neutral Be atom interacting with a neutral Cl atom in vacuum, lowest electronic state found, spin-unrestricted / scalar-relativistic r2SCAN / expectation value of S² (1.3 Å apart) 0.75 / expectation value of S² (1.4 Å apart) 0.75 / expectation value of S² (1.5 Å apart) 0.75
neutral Y atom interacting with a neutral Xe atom in vacuum, lowest electronic state found, spin-unrestricted / scalar-relativistic r2SCAN / expectation value of S² (3.75 Å apart) 1.22
an isolated pair of neutral Os and Pb atoms, lowest electronic state found, spin-unrestricted / scalar-relativistic r2SCAN / expectation value of S² (1 Å apart) 0.00 / expectation value of S² (1.1 Å apart) 0.00 / expectation value of S² (1.2 Å apart) 0.00 / expectation value of S² (1.3 Å apart) 0.00 / expectation value of S² (1.4 Å apart) 0.00 / expectation value of S² (1.5 Å apart) 0.00
neutral O atom interacting with a neutral Ag atom in vacuum, lowest electronic state found, spin-unrestricted / scalar-relativistic r2SCAN / expectation value of S² (0.2 Å apart) 0.76 / expectation value of S² (0.25 Å apart) 0.76 / expectation value of S² (0.3 Å apart) 0.75 / expectation value of S² (0.35 Å apart) 0.75 / expectation value of S² (0.4 Å apart) 0.75 / expectation value of S² (0.45 Å apart) 0.76